Crystal & Space group & Method & Remark & Relative energy E_rel vs. the MoSi₂-type polymorph [meV/atom] \\
\hline
tungsten silicide (WSi₂) & P6/mmm & LDA & doubtful: it includes the strain energy of another functional's geometry & 703.8 \\